First-principles data

Q: What does r2SCAN give for Co2Mg5La4 (P2/m)?
A: The elastic tensor component C11 is 56.2 GPa, the elastic tensor component C12 is 26.0 GPa, the elastic tensor component C13 is 24.3 GPa, the elastic tensor component C22 is 55.0 GPa, the elastic tensor component C23 is 30.6 GPa and the elastic tensor component C33 is 60.3 GPa.

Q: What does r2SCAN give for AlCuAu2 (I-4m2)?
A: The hyperbolic window width is 0.00 eV and the average interband contribution to Im(ε) in the 800–2500 nm range is 33.

Task: estimate the r2SCAN result for Ru4CrTi3 (P4/mmm).
Answer: Vzz at the Cr nucleus 1.77 ×10²¹ V/m², (Vxx − Vyy)/Vzz at the Cr site 0.24, Cr quadrupolar coupling magnitude 6.44 MHz and maximum chromium nuclear quadrupole resonance (NQR) frequency 3.25 MHz

Task: estimate the r2SCAN+rVV10 result for ordered Cd0.5Zn0.5Cl2 (C2/m).
Answer: electron effective mass m* 0.38 m0